{"compound": "InPdZrLi", "space_group": "F-43m", "method": "DFT (PBEsol)", "lowest optical phonon at the zone centre (negative if imaginary) [cm⁻¹]": 159.0, "birefringence (extraordinary less ordinary index)": 0.000}
{"compound": "Nb2PdS4Se2", "space_group": "C2/m", "system": "-1% uniaxial strain along [010]", "method": "r²SCAN+D3(BJ)", "lowest optical phonon at the zone centre (negative if imaginary) [cm⁻¹]": 79.23}
{"compound": "wolframite NbInO4", "system": "+3% shear strain between [100] and [010]", "method": "DFT (PBEsol)", "lowest optical phonon at the zone centre (negative if imaginary) [cm⁻¹]": 113.3}
{"compound": "Ru3NbTaTi", "space_group": "P3m1", "method": "DFT (PBEsol)", "lowest optical phonon at the zone centre (negative if imaginary) [cm⁻¹]": 107.5}
{"compound": "Pb3TeO4I2", "space_group": "Amm2", "method": "r2SCAN meta-GGA", "lowest optical phonon at the zone centre (negative if imaginary) [cm⁻¹]": 40.39, "mean electronic relative permittivity": 6.109, "long-wavelength refractive index (mean over directions)": 2.472}
{"compound": "AlCaSr", "space_group": "P4/nmm", "method": "DFT (PBEsol)", "lowest optical phonon at the zone centre (negative if imaginary) [cm⁻¹]": 75.33}
{"compound": "Sn2YAl", "space_group": "I4/mmm", "method": "PET-OMat-S (machine-learned potential)", "lowest optical phonon at the zone centre (negative if imaginary) [cm⁻¹]": 81.69}
{"compound": "Sn2Rh", "space_group": "I4/mcm", "system": "+3% biaxial strain in the (110) plane", "method": "HSE12s", "lowest optical phonon at the zone centre (negative if imaginary) [cm⁻¹]": 82.63}
{"compound": "TiO2(B)", "space_group": "C2/m", "system": "-0.5% uniaxial strain along [010]", "method": "r2SCAN meta-GGA", "lowest optical phonon at the zone centre (negative if imaginary) [cm⁻¹]": 130.6, "mean electronic relative permittivity": 5.526, "long-wavelength refractive index (mean over directions)": 2.351, "experimental value": "unstrained TiO2 (anatase, I41/amd): refractive index = 2.55 (visible); unstrained TiO2 (rutile, P42/mnm): electronic permittivity = 7.33 (low temperature)"}
{"compound": "Cu2Ni3La", "space_group": "P6/mmm", "system": "-1.2% biaxial strain in the (0001) plane", "method": "PET-OMat-S (machine-learned potential)", "lowest optical phonon at the zone centre (negative if imaginary) [cm⁻¹]": 48.21}
{"compound": "CrLiSe2", "space_group": "R3m", "method": "DFT (PBEsol)", "lowest optical phonon at the zone centre (negative if imaginary) [cm⁻¹]": 127.5}
{"compound": "Mg3ZnSe2Te2", "space_group": "R3m", "system": "on the lattice of Cd3ZnSe2Te2", "method": "r2SCAN meta-GGA", "lowest optical phonon at the zone centre (negative if imaginary) [cm⁻¹]": 37.25}
{"compound": "SrAg4Sb2", "space_group": "R-3m", "method": "MACE-MPA-0 (machine-learned potential)", "lowest optical phonon at the zone centre (negative if imaginary) [cm⁻¹]": 40.05}
{"compound": "3R-TaS2", "system": "-2% biaxial strain in the (0001) plane", "method": "r²SCAN+D3(BJ)", "lowest optical phonon at the zone centre (negative if imaginary) [cm⁻¹]": 240.9}
{"compound": "Ca2SrF6", "space_group": "P-31m", "system": "+1.6% biaxial strain in the (0001) plane", "method": "r2SCAN meta-GGA", "lowest optical phonon at the zone centre (negative if imaginary) [cm⁻¹]": 51.85}
{"compound": "ordered Cd0.5Zn0.5SnO3", "space_group": "R3", "method": "DFT (PBEsol)", "lowest optical phonon at the zone centre (negative if imaginary) [cm⁻¹]": 107.3}
{"compound": "RaS2", "space_group": "C2/c", "system": "+1.6% biaxial strain in the (001) plane", "method": "r2SCAN meta-GGA", "lowest optical phonon at the zone centre (negative if imaginary) [cm⁻¹]": 51.28}
{"compound": "AlInAgZr", "space_group": "Pmmm", "method": "DFT (PBEsol)", "lowest optical phonon at the zone centre (negative if imaginary) [cm⁻¹]": 88.04, "electron-phonon coupling constant λ": 0.216, "electrons' mean free path at 300 K [nm]": 13.32}
{"compound": "ordered Sc0.75In0.25N", "space_group": "Pmmm", "system": "-1.2% biaxial strain in the (010) plane", "method": "r2SCAN meta-GGA", "lowest optical phonon at the zone centre (negative if imaginary) [cm⁻¹]": 140.5}
{"compound": "RhLiS2", "space_group": "P-3m1", "method": "PET-OMat-S (machine-learned potential)", "lowest optical phonon at the zone centre (negative if imaginary) [cm⁻¹]": 168.8, "mean lattice thermal conductivity at 300 K [W/(m K)]": 9.223, "lattice thermal conductivity across the c axis at 300 K [W/(m K)]": 12.91, "lattice thermal conductivity along the c axis at 300 K [W/(m K)]": 1.851, "mean lattice thermal conductivity at 300 K with a single isotope of each element [W/(m K)]": 9.314}
{"compound": "AlAsSiSe", "space_group": "P3m1", "method": "HSE06+D3", "lowest optical phonon at the zone centre (negative if imaginary) [cm⁻¹]": 69.10}
{"compound": "V3Al", "space_group": "P4/mmm", "system": "-2.4% biaxial strain in the (100) plane", "method": "r2SCAN meta-GGA", "lowest optical phonon at the zone centre (negative if imaginary) [cm⁻¹]": 182.1}
{"compound": "L10 PtV", "method": "r2SCAN meta-GGA", "lowest optical phonon at the zone centre (negative if imaginary) [cm⁻¹]": 171.8}
{"compound": "ordered In0.25Al0.75Sb0.5P0.5", "space_group": "P3m1", "system": "+1% uniaxial strain along [1-100]", "method": "DFT (PBEsol)", "lowest optical phonon at the zone centre (negative if imaginary) [cm⁻¹]": 38.21}
{"compound": "ordered Cs0.5Rb0.5LiSnS2", "space_group": "Cm", "method": "HSE06 hybrid DFT", "remark": "doubtful: it relaxed to a cell whose proportions differ from the given one's by over 8%", "lowest optical phonon at the zone centre (negative if imaginary) [cm⁻¹]": 26.99}
{"compound": "ordered IrGa0.2Al0.8", "space_group": "P4/mmm", "method": "DFT (PBEsol)", "lowest optical phonon at the zone centre (negative if imaginary) [cm⁻¹]": 55.89, "resistivity from phonons at 300 K (in the basal plane) [μΩ cm]": 7.564, "resistivity from phonons at 300 K (along c) [μΩ cm]": 7.795, "electron-phonon coupling constant λ": 0.135, "electrons' mean free path at 300 K [nm]": 45.87}
{"compound": "NbMg5O6", "space_group": "C2/m", "method": "r2SCAN meta-GGA", "remark": "doubtful: a missing or small moment may come from starting with too little spin, or none", "lowest optical phonon at the zone centre (negative if imaginary) [cm⁻¹]": 130.3}
{"compound": "Au2YSi2", "space_group": "I4/mmm", "method": "PET-MAD-S 1.6 (machine-learned potential)", "lowest optical phonon at the zone centre (negative if imaginary) [cm⁻¹]": 35.41}
{"compound": "B2NP", "space_group": "I-42d", "method": "SevenNet-l3i5 (machine-learned potential)", "lowest optical phonon at the zone centre (negative if imaginary) [cm⁻¹]": 386.1}
{"compound": "IrNaS2", "space_group": "P-3m1", "method": "r2SCAN meta-GGA", "lowest optical phonon at the zone centre (negative if imaginary) [cm⁻¹]": 124.6, "mean electronic relative permittivity": 8.479, "long-wavelength refractive index (mean over directions)": 2.912}
{"compound": "Sc2InC", "space_group": "R-3m", "method": "DFT (PBEsol)", "lowest optical phonon at the zone centre (negative if imaginary) [cm⁻¹]": 83.26, "resistivity from phonons at 300 K (in the basal plane) [μΩ cm]": 18.67, "resistivity from phonons at 300 K (along c) [μΩ cm]": 132.6, "electron-phonon coupling constant λ": 0.300, "electrons' mean free path at 300 K [nm]": 9.888}
{"compound": "SnSr2O4", "space_group": "Cmce", "system": "-1% biaxial strain in the (100) plane", "method": "rigid-ion Morse (force field)", "remark": "doubtful", "lowest optical phonon at the zone centre (negative if imaginary) [cm⁻¹]": 86.34}